{"formula": "MoTi3Si8", "sg": "C222, #21", "case": "Vac_Si^0 (next to 5 Si and 5 Ti), simulation box of 36 atoms", "xc": "PBEsol", "mean outward shift of the defect site's first shell of neighbours [Å]": -0.040, "largest shift of a host atom [Å]": 0.141}
{"formula": "ordered CdSe0.75S0.25", "sg": "P-43m, #215", "case": "Vac_Cd^0, simulation box of 32 atoms", "xc": "PBEsol", "mean outward shift of the defect site's first shell of neighbours [Å]": -0.212, "largest shift of a host atom [Å]": 0.263}